DFT results

Hf2ZrTi3NiAl2 (Pm) | SCAN (remark: doubtful: it includes the strain energy of another functional's geometry) | ΔE_mix vs. Amm2 Hf3Ti3NiAl2 and Amm2 Zr3Ti3NiAl2: 3.902 meV/atom